Calculated properties

HfZr2TiS8 (space group P2), sheet, 1 layer / rev-vdW-DF2 / electron affinity 5.69 eV
inverse spinel Mn2NiO4 (space group No. 74), neutral Ni vacancy, supercell size: 28 atoms / r²SCAN / net spin moment of the cell 0.000 μB / largest spin moment on one atom 4.190 μB
Au7Pd4 (space group No. 2), (100) surface plane, thickness t = 9.6 Å / DFT-LDA (remark: doubtful: it includes the strain energy of another functional's geometry) / surface energy 1.83 J/m²
Sr3SiCl2 (space group No. 71) / DFT-LDA (remark: doubtful: it includes the strain energy of another functional's geometry) / formation energy -1.52 eV per atom
SrNiTeO6 (space group P312), (11-20) surface, 7.5 Å film / GGA-PBEsol (remark: doubtful: the cells may be in different spin or electronic states, so their differences needn't come from the stated change) / ionization energy 6.04 eV
CoTaTe2 (space group No. 14) / BEEF-vdW (remark: doubtful: it includes the strain energy of another functional's geometry) / formation energy -0.27 eV per atom
Rh4Ir (space group No. 166) / HSE / density of states within about 0.2 eV of the Fermi level 0.899 states/eV per atom
InBiZnS4 (space group No. 74), neutral S vacancy (next to 1 Bi, 2 In and 1 Zn), 28-atom host supercell, chemical potentials taken from the elemental phases / HSE (remark: doubtful: it includes the strain energy of another functional's geometry) / formation energy 1.75 eV